DFT results

At the HISS level, a +2 charged peroxide defect (self-trapped holes) in amorphous indium gallium zinc oxide (In:Ga:Zn = 1:3:6) (within a few Å of an O atom contributing to the VBM, initially fourfold coordinated by Zn (1.93, 2.02, 2.03, 2.13 Å)) (remark: a learned potential made the glass; not checked against measurements, and a related check on crystals missed; one site in one model) shows a (2+/0) defect level below the bottom of the conduction band of 1.95 eV and a (2+/0) defect level above the top of the valence band of 1.59 eV.
At the DFT-HSE06 level, an In-for-B substitution in c-boron phosphide (charge-neutral) (remark: from a small supercell, whose images affect the defect strongly) shows an In self-force constant (same in all directions) of 20.4 eV/Å².
At the r²SCAN-D4//ωB97X-D3(BJ) level, the gas-phase dissociation MoCl5(SMe) → MoCl4(SMe) + Cl (remark: not checked against measurements) shows a bond dissociation energy at 0 K of 1.24 eV.
According to r²SCAN+rVV10, polar orthorhombic (Pca21) Hf0.5Zr0.5O2 with Al on 6.25% of the cation sites and compensating vacancies on 1.56% of the O sites (stress-free, one quasi-random Hf15Zr15Al2O63 cell, uniform polarization reversal with the polar and spacer layers swapping roles) has an average anion displacement relative to the cations of 0.465 Å and an effective charge of an anion over its travel of -1.96 e.
At the scalar-relativistic LDA level, an isolated pair of neutral Li and Pb atoms (lowest electronic state found, relative to the separate atoms) (remark: not checked against measurements; lacks spin-orbit coupling, which matters here) shows a pair potential V(r) at r = 2.2 Å of -1.310 eV.
According to LAK on r²SCAN geometries, an O atom (bonded to 4 Zn; 2.90 Å from the defect) at interstitial H (charge +1; as a hydroxyl; nearest metals Zn at 2.3 Å, Zn at 2.4 Å, Zn at 2.5 Å, Zn at 2.6 Å and In at 2.7 Å) in amorphous indium gallium zinc oxide with an atomic ratio of In:Ga:Zn = 1:1:4 (remark: such values missed their lab check; a learned potential made the glass; the sign means little, as η is near 1) has an electric quadrupole coupling constant C_Q of the O-17 nucleus of -1.66 MHz.
According to PBEsol on r²SCAN geometries, a Ti-for-W substitution in tungsten mononitride (WN) in Pm-3m (remark: not checked against measurements) has a defect formation energy of dissolved Ti, chemical potentials fixed by bulk Ti and bulk W of -1.34 eV.
At the r²SCAN + Boltzmann transport with a constant mean free path level, LaRhGe2 in Cmcm (geometry optimized at the r²SCAN level, axis convention c < a < b) (remark: this method missed its lab check; so anisotropic that a polycrystal's value can lie far from the mean) shows a 295 K Hall concentration (unsigned, from the mean Hall coefficient) of 3.40 ×10²² cm⁻³ and a μH/λ at 295 K (mean free path λ in nm) of 1.24 cm2/V·s.
At the scalar-relativistic MP2 level, a neutral Cr atom interacting with a neutral Os atom in vacuum (lowest electronic state found, head-on collision, vs. center-of-mass energy) (remark: not checked against measurements; lacks spin-orbit coupling, which matters here; less sure, as one determinant describes the pair poorly; far from CCSD(T), as second order isn't enough) shows an internuclear separation at closest approach for E = 1 eV of 1.501 Å, an internuclear separation at closest approach for E = 3 eV of 1.466 Å and an internuclear separation at closest approach for E = 10 eV of 1.376 Å.
According to r²SCAN+rVV10, the reaction N-H* + hexyne → N-(hexyne·H)* (hexyne = 3-hexyne) on OH/NH-covered β-Si3N4(0001), with 6.0 OH nm⁻² and 6.0 NH nm⁻² (A = 1.50 nm² per cell) (remark: an unconfirmed saddle; the slab has a lower form) has a lower bound on the magnitude of the imaginary vibrational frequency at the transition state of 1455 cm-1.
According to r²SCAN ΔSCF on r²SCAN+rVV10 geometries, a surface Ru atom (bonded to 6 Al and 4 Ru, and to O and C of the adsorbate; 0.1 Å above the adsorbate-free surface's top heavy atom; one of 2 alike) beside reacted Mo(CO)6 (split into C5MoO5 (on Al and Ru) and CO (on Al and Ru)) on clean (110) surface of RuAl (at a coverage of 1.00/nm²) (remark: its lab check passed, but had no case like this; other products may be lower) has a ruthenium 3d5/2 core-electron binding energy shift (ΔCEBE) from the same level in the substrate of 0.23 eV, an initial-state contribution to the Ru 3d5/2 core-level shift relative to the substrate peak of 0.31 eV and a final-state (screening) contribution to the Ru 3d5/2 binding energy shift from the substrate line of -0.08 eV.
According to ωB97M-V/SMD//B3LYP-D4 with no outer waters, aqueous [Zn(C2H8N2)(OH)(H2O)2]⁺ (distorted trigonal bipyramidal, singlet, ligand bound by 2 amine N; ligand, in any protonation state: ethylenediamine) has a Zn IAO atomic charge of 1.52 e, an intrinsic atomic orbital charge on the ethylenediamine ligand of 0.21 e, an IAO group charge averaged over the water ligands of 0.05 e, an IAO partial charge of the OH ligand of -0.84 e and a partial charge on the most positive H atom from intrinsic atomic orbital analysis of 0.434 e.
According to transition-state theory on rev-vdW-DF2//r²SCAN+rVV10, MoCl5 adsorbed on a full inhibitor layer of ethanethiol (bound by EtSH → C2H5S* + ½ H2; 5.9 per nm²) on bare Mo(110) surface (A = 1.54 nm² per cell) (remark: not checked against measurements; each molecule is taken to wait as the bound ion; the adsorbed precursor is ionized, so this holds only at about one per cell; with estimated vibrations) has an Arrhenius activation energy of molecular desorption at 400 °C of 1.94 eV, a lg(k_des/s⁻¹), molecular desorption, T = 250 °C of -1.9, a lg(k_des/s⁻¹), molecular desorption, T = 400 °C of 2.3 and a lg(k_des/s⁻¹), molecular desorption, T = 550 °C of 4.9.
At the rev-vdW-DF2 with spin-orbit coupling level, a 3-layer stack of MoSi2N4 in AbBcBbA BaAcAaB AbBcBbA stacking (stacking sequence read from the bottom up, capital letters denote anions) (remark: not checked against measurements) shows a contribution of layer 2 from the bottom to the conduction band minimum of 33 % and a contribution of layer 3 from the bottom to the conduction band minimum of 33 %.
According to DFT-r2SCAN, Si:Bi (Fd-3m, 3.12 at.% substitutional, N_Bi = 1.5×10²¹ cm⁻³) (neutral dopants arranged periodically, fixed undoped r2SCAN cell, without spin-orbit interaction) (remark: the same calculation in HSE06 missed its lab check) has a rigid-band conductivity effective mass of the pure host at the same free-electron density of 0.369 m0 and a ħω_p (unscreened, undoped host in the RBA, equal electron density) of 2.41 eV.
At the PBEsol on r²SCAN geometries level, Sc substituting for Ta at the (112) coherent twin boundary in tantalum (Ta) in Im-3m (with an in-plane translation away from the ideal structure) (remark: not checked against measurements; the reference site may not be converged) shows a segregation energy at the site closest to the fault plane (negative = bound) of -0.175 eV.
At the optB88-vdW//rev-vdW-DF2 level, the reaction SiH2CH2CHCH2* → CH2CHCH2* + SiH2* on Co/Si-terminated CoSi(100) (remark: not checked against measurements) shows a reaction energy relative to isolated adsorbed species, without coadsorbate interactions of 0.32 eV.
At the TASK level, a Zn vacancy with extra H near the interface of a-HfO2 deposited on a-InGaZn4O7 (2.2 Å deep in a-InGaZn4O7, measured from interface 1) (remark: one site in one model; the glass itself may hold the carrier; the passivant doesn't stay bonded at the defect; the defect moves or rebonds away from this site; includes a wider rearrangement of the stack; its depth differs with its charge; the same calculation in HSE06 missed its lab check) shows a thermodynamic charge-state transition energy (+2/-1) measured from the valence band top of amorphous InGaZn4O7 of 0.39 eV.
At the RPBE//rev-vdW-DF2 level, Al(CH2CHCH2)(CH3)(a) → Al(CH3)(a) + CH2CHCH2(a), CoAl(110), Al/Co termination shows a transition-state energy relative to the adsorbed reactant of 0.17 eV.
According to scalar-relativistic MP2, an isolated pair of neutral Ge and Cd atoms (lowest electronic state found, head-on collision, by centre-of-mass energy) (remark: not checked against measurements) has an internuclear separation at closest approach for E = 1 eV of 2.026 Å, an internuclear separation at closest approach for E = 3 eV of 1.866 Å, an internuclear separation at closest approach for E = 10 eV of 1.629 Å, an internuclear separation at closest approach for E = 30 eV of 1.382 Å, an internuclear separation at closest approach for E = 100 eV of 1.117 Å and an internuclear separation at closest approach for E = 300 eV of 0.885 Å.
According to DFT-PBEsol, the band of the bend of CH bonded to two C and Ru (mixed with the C-C stretch of CH bonded to two C and Ru; the highest in wavenumber of 7 such; one mode per cell) at the reacting site after the step aniline → NHPh* + H* (aniline dissociates at a bond to H) on bare Ru(0001) surface (in-plane cell area of 1.0 nm²) (remark: not checked against measurements; the product may have lower forms) has an infrared band strength per cell for out-of-plane polarisation of 0.2 km/mol.
At the r²SCAN-D4//ωB97X-D3(BJ) level, gaseous ReO3(OH) (name: hydroxotrioxorhenium) (remark: not checked against measurements) shows a VIE of 11.72 eV, an adiabatic ionization energy of 11.44 eV, an EA_vert of 0.78 eV, an adiabatic electron affinity of 1.45 eV and a vertical electron detachment energy of the anion of 2.28 eV.
According to scalar-relativistic PBE0, a neutral Si atom interacting with a neutral Rh atom in vacuum (pair energy minus the sum of the isolated-atom energies, lowest state found) (remark: not checked against measurements) has a pair potential V(r) at r = 1.1 Å of 57.70 eV, a pair potential V(r) at r = 1.2 Å of 33.88 eV, a pair potential V(r) at r = 1.3 Å of 19.15 eV, a pair potential V(r) at r = 1.4 Å of 9.943 eV, a pair potential V(r) at r = 1.5 Å of 4.156 eV and a pair potential V(r) at r = 1.6 Å of 0.542 eV.
According to ωB97M-V//ωB97X-D3(BJ), the reaction Si(SiCl3)Cl⁺(g) → SiCl(g) + SiCl3⁺(g) (remark: not checked against measurements) has a 0 K dissociation energy of 1.88 eV.
According to DD-PBE0 on HSE06 geometries, a Sn-for-In substitution next to a Ga vacancy in IGZO (InGaZnO4) in P2/m (Ga and Zn ordered in rows, charge -1, spin 1/2, on the In site with 6 O at a mean 2.19 Å, about C1 symmetry, nucleus: Zn with 4 O at 1.95 to 2.01 Å, 1.98 Å from the atom with the most spin) (remark: the sign means little, as η is near 1) has a zinc-67 nuclear quadrupole coupling constant (NQCC) of -11.3 MHz.
At the r²SCAN+rVV10 level, a cluster of 2 Ni atoms on the 2×1-reconstructed Si(100) surface with one H adsorbed on each dimer atom (most stable structure found, including reactions with the surface) (remark: an atom lies within the surface; it reacts with the surface, and a lower structure may well be missing) shows a minimum Ni-Ni interatomic distance in the cluster of 2.42 Å, a nearest-neighbor distance to a surface Si atom of 2.27 Å, a sum of the Bader charges of the cluster atoms of -0.49 e, a cluster net spin magnetic moment from Hirshfeld analysis of 0.0 μ_B and an adhesion energy relative to the free cluster frozen in its supported geometry (positive = bound) of 6.56 eV.
At the r²SCAN-D4/SMD//B3LYP-D4 with no outer waters level, the aqueous conversion of [Zr(HPO4)(OH)3(H2O)2]⁻ (distorted octahedral, singlet, ligand bound by 1 phosphoryl O, protonated at phosphoryl O) to [Zr(HPO4)(OH)3(H2O)]⁻ (octahedral, singlet, ligand bound by 2 phosphoryl O, protonated at phosphoryl O) (balanced by liquid water; ligand, in any protonation state: phosphate) (remark: not checked against measurements) shows a standard Gibbs energy change at 25 °C of 5.9 kJ/mol.
At the DD-PBE0 on HSE06 geometries level, N on C's site next to P on C's site in 4H-SiC in P63mc (4H polytype, charge +1, spin 1/2, on the hexagonal site of C and the hexagonal site of C, about C1 symmetry, nucleus: C with 4 Si at 1.85 to 1.89 Å, 1.85 Å from the atom with the most spin) (remark: sensitive to the k-mesh) shows an isotropic ¹³C hyperfine coupling constant of 55.1 MHz, an axial component b of the carbon-13 hyperfine tensor (A∥ = a + 2b) of 2.03 MHz and an atomic spin population (Voronoi partitioning) of 0.038 electrons.
At the optB88-vdW//rev-vdW-DF2 level, the reaction acac* → CH3C(O)CC(CH3)O* + H* on Ir(211) (acac: acetylacetonate) (remark: the same calculation in rev-vdW-DF2 missed its lab check) shows a transition-state energy relative to the adsorbed reactant of 0.57 eV.
According to LAK on r²SCAN geometries, a Ga atom (neighbours O at 1.83, 1.90, 2.01, 2.03 and 2.07 Å; nearest metal Ga at 2.98 Å; 2.09 Å from the defect) at an O vacancy (charge +1; the missing O was bonded to 1 In and 3 Ga; nearest metals Ga at 2.1 Å, In at 2.1 Å, Ga at 2.2 Å, Ga at 2.4 Å and Ga at 3.2 Å) in non-crystalline In-Ga oxide of metal composition In:Ga = 1:2 (remark: a learned potential made the glass; it may ionize in a larger cell; this form is never the stable one in HSE06) has a s-orbital spin population in the atom's PAW sphere of 0.006 electrons, a l = 1 projected spin population in the atom's PAW augmentation sphere of 0.004 electrons and a d contribution to the atomic spin moment inside the PAW sphere of 0.001 electrons.
According to DFT (LDA), rutile TiO2 with 1 Al for Ti and 1 Ta for Ti in 16 formula units (lowest arrangement found, stress-free, space group Fmmm, the ideal rutile cell's axes a ≤ b) (remark: the same calculation in PBEsol on the r2SCAN+rVV10 structure missed its lab check) has an a-axis high-frequency permittivity ε∞ of 6.99, an ε∞ (E ∥ b) of 6.99 and an ε^∞_cc of 8.29.
At the PBE0-D3(BJ)//ωB97X-D3(BJ) level, electron-impact ion-pair formation from gas-phase NbI3 giving NbI2⁺ and I⁻ (remark: not checked against measurements) shows a reaction threshold energy from thermochemistry at 0 K of 7.63 eV.